At the r2SCAN level, a neutral Mg-on-Co antisite in Co1 Mg1 Zr1 (No. 63) (36-atom cell, chemical potentials of the pure elements) (remark: doubtful: it includes the strain energy of another functional's geometry) shows a formation enthalpy of 1.58 eV.

At the PET-OMat-S (machine-learned potential) level, neutral N at an interstitial site in Al1 Ca2 Cu3 Ge4 (No. 115) (30-atom cell, chemical potentials of the pure elements) shows a formation enthalpy of 0.93 eV.